At the optB88-vdW level, Cu2CoSiO5 (C2/m) shows a density of states within about 0.4 eV of the Fermi energy of 0.588 states/eV per atom, a spin polarization near EF of -35.22 % and a largest local spin magnetic moment μ_spin of 2.555 μ_B. At the HSEsol level, Na2LaSbS4 (P2/m) shows a computed bandgap of 1.81 eV. According to r2SCAN+rVV10, a (110) slab of TiNiGe half-Heusler (t_film = 7.9 Å) has an E_vac − E_VBM of 4.30 eV. According to MS-PBEl, a slab cut parallel to the (100) plane of LaPdAuGe2 (~9 Å thick, indexed on the ordered crystal's axes) has an electron work function of 3.94 eV. According to r2SCAN+rVV10, a two-dimensional structure of PbSnS2 (P2_1/c) (thickness of 3 layers) has an average nearest-neighbor distance ⟨dNN⟩ of 2.628 Å, a z_max − z_min of the atomic positions of 14.42 Å and a mean interlayer distance of 5.736 Å. According to MACE-MPA-0 (machine-learned potential), Cu4Rh2Ti5Al (I4mm) has a bulk elastic modulus of 140 GPa. According to rev-vdW-DF2, a Sn dopant on an Al site in Cu2GaAlTe4 (I-4) (substitution level 1/4) (remark: doubtful: it includes the strain energy of another functional's geometry) has a substitution energy of 1.37 eV. At the r2SCAN level, the neutral Se vacancy in a sheet of HgSe (32-atom simulation cell, Hg-rich chemical potentials) shows a formation enthalpy of 0.76 eV. According to HSE06, a Hf dopant on an In site (site 1 of 5) in In5AlAs2Sb4 (Pm) (substitution level 1/10) (remark: doubtful: it includes the strain energy of another functional's geometry) has a substitution energy of 1.16 eV. At the MS0 level, Li2RaGeTe4 (I-42m) (remark: doubtful: it includes the strain energy of another functional's geometry) shows a ΔHf of -0.93 eV atom⁻¹. According to vdW-DF3-opt2, the (11-20) surface of LaSnSbO6 (P312) (10.7 Å film) has a computed min. direct gap of 2.404 eV. According to LDA, HfZr2Ag (P4/mmm) (remark: doubtful) has a ⟨vF⟩ of 2.583 10⁵ m/s. According to PBEsol, Sc4CSe3 (I4/mmm) has a V/N of 18.1 Å³/atom. According to HSE06, the neutral Ge vacancy in KGeH3 (Pmn2_1) (supercell size: 40 atoms, reference: pure elements) (remark: doubtful: it includes the strain energy of another functional's geometry) has a formation enthalpy of 0.91 eV. According to TM, neutral interstitial N in Hf3Co2Zn3 (P31m) (24 atoms per supercell) has a density of states within about 0.4 eV of the Fermi energy of 0.649 states/eV per atom. At the r2SCAN level, the neutral Zn vacancy in CaLa2Zn (P4/mmm) (32 atoms per supercell) shows a density of states within about 0.4 eV of the Fermi energy of 1.165 states/eV per atom.